Crystal, Case, Method, Remark, Ga 1s XPS binding energy shift (initial-state approximation) referenced to the mean of all Ga sites in the defect-free film [eV], "ΔEB(Ga 1s, initial state) with respect to the same site in the defect-free cell [eV]"
low-density amorphous InGaZnO4 (5.53 g/cm³), "Ga atom (with a share of the trapped electrons; neighbours O at 1.84, 1.92 and 1.92 Å; nearest metal Zn at 2.51 Å; 1.67 Å from the defect) at an O vacancy (charge 0; the missing O was bonded to 1 In, 2 Ga and 1 Zn; nearest metals Ga at 1.7 Å, Zn at 1.8 Å, In at 2.4 Å, Ga at 2.5 Å and Ga at 3.4 Å)", DFT-r2SCAN, not checked against measurements; a learned potential made the glass; with the core hole its sign may differ, -0.01, 0.10